Simulation summary

* Al(CH3CH(CH2)CH3)F adsorbed on Al-terminated Ni2Al3(10-11): rev-vdW-DF2 shortest Al(adsorbate)–Al(surface) bond length 2.68 Å, d_min(F–Al), adsorbate F to surface Al 1.85 Å, Al–C bond distance in the adsorbate 1.99 Å, largest C-C bond length inside the adsorbate 1.54 Å, Al–F bond distance in the adsorbate 1.90 Å
* Al(C2H5)F2 adsorbed on Al-terminated D023-ZrAl3(110): rev-vdW-DF2 shortest Al(adsorbate)–Al(surface) bond length 2.84 Å, d_min(Al–Zr), adsorbate Al to surface Zr 2.95 Å, d_min(F–Al), adsorbate F to surface Al 1.88 Å, Al–C bond distance in the adsorbate 1.97 Å, intra-adsorbate C–C bond length 1.53 Å, longest Al–F bond in the adsorbed species 1.87 Å
* AlF2I adsorbed on Al-terminated NiAl(100): rev-vdW-DF2 shortest Al(adsorbate)–Al(surface) bond length 2.53 Å, d_min(F–Al), adsorbate F to surface Al 1.85 Å, d_min(I–Al), adsorbate I to surface Al 2.75 Å, longest Al–F bond in the adsorbed species 1.86 Å, Al–I bond distance in the adsorbate 2.78 Å